DFT results

r2SCAN+rVV10 predicts that K2Ag2PuTe4 (C2/m) has a nearest neighbours (Ag–Te) of 2.80 Å, a nearest neighbours (Pu–Te) of 3.07 Å and a nearest neighbours (K–Te) of 3.51 Å.

r2SCAN+rVV10 predicts that triclinic KI₄ (potassium iodide) (P1) has a nearest neighbours (I–I) of 3.03 Å and a nearest neighbours (K–I) of 3.48 Å.

r2SCAN meta-GGA predicts that orthorhombic PdAg₃Zn₄ intermetallic (Pmna) has a nearest neighbours (Ag–Zn) of 2.72 Å and a nearest neighbours (Pd–Zn) of 2.72 Å.

r2SCAN meta-GGA gives WMn3Pd12 (P4/mmm) a nearest neighbours (Pd–Pd) of 2.71 Å, a nearest neighbours (W–Pd) of 2.71 Å and a nearest neighbours (Mn–Pd) of 2.72 Å.

r2SCAN meta-GGA predicts that Sr2NiPt3Sn4 (P-4m2) has a nearest neighbours (Ni–Sn) of 2.63 Å, a nearest neighbours (Pt–Sn) of 2.63 Å and a nearest neighbours (Sr–Ni) of 3.47 Å.

r2SCAN+rVV10 predicts that monoclinic C₁₅H₁₁BF₂N₂ (C2/c) has a nearest neighbours (C–H) of 1.08 Å, a nearest neighbours (C–N) of 1.34 Å, a nearest neighbours (B–F) of 1.39 Å and a nearest neighbours (C–C) of 1.39 Å.

r2SCAN+rVV10 gives KCdGeBr5 (C2/c) a nearest neighbours (Cd–Br) of 2.59 Å, a nearest neighbours (Ge–Br) of 2.72 Å and a nearest neighbours (K–Br) of 3.24 Å.

r2SCAN+rVV10 gives rhombohedral RaSrS₂ (radium strontium sulfide) (R-3m) a nearest neighbours (Sr–S) of 3.06 Å and a nearest neighbours (Ra–S) of 3.25 Å.

r2SCAN meta-GGA predicts that tetragonal YFeCoP₂ (yttrium iron cobalt phosphide) (I-4m2) has a nearest neighbours (Co–P) of 2.22 Å, a nearest neighbours (Fe–P) of 2.22 Å and a nearest neighbours (Y–P) of 2.99 Å.

r2SCAN+rVV10 gives tetragonal BaSn₂P₂ (barium tin phosphide) (P4₂mc) a nearest neighbours (Sn–P) of 2.51 Å and a nearest neighbours (Ba–P) of 3.41 Å.

r2SCAN meta-GGA predicts that orthorhombic Ce₄GaSbS₉ (Aea2) has a nearest neighbours (Ga–S) of 2.28 Å, a nearest neighbours (Sb–S) of 2.46 Å and a nearest neighbours (Ce–S) of 2.79 Å.

r2SCAN+rVV10 gives trigonal RaSr₂Sb₂ (radium strontium antimonide) (P-3m1) a nearest neighbours (Sr–Sb) of 3.29 Å and a nearest neighbours (Ra–Sb) of 3.77 Å.

r2SCAN+rVV10 gives Rb3KTl2Cl6 (C2/m) a nearest neighbours (K–Cl) of 3.14 Å, a nearest neighbours (Tl–Cl) of 3.20 Å and a nearest neighbours (Rb–Cl) of 3.24 Å.

r2SCAN meta-GGA gives monoclinic CaYSc intermetallic (C2/m) a nearest neighbours (Sc–Sc) of 3.11 Å, a nearest neighbours (Y–Sc) of 3.40 Å and a nearest neighbours (Ca–Sc) of 3.46 Å.

r2SCAN+rVV10 gives C16H11AgF2N3O2P (P-1) a nearest neighbours (C–H) of 1.08 Å, a nearest neighbours (C–N) of 1.15 Å, a nearest neighbours (C–C) of 1.22 Å, a nearest neighbours (P–O) of 1.47 Å, a nearest neighbours (P–F) of 1.58 Å and a nearest neighbours (Ag–N) of 2.16 Å.

r2SCAN meta-GGA gives orthorhombic Ca₄GaSi₃ (calcium gallium silicide) (Pmm2) a nearest neighbours (Si–Si) of 2.46 Å, a nearest neighbours (Ga–Si) of 2.51 Å, a nearest neighbours (Ca–Ga) of 3.11 Å and a nearest neighbours (Ca–Si) of 3.11 Å.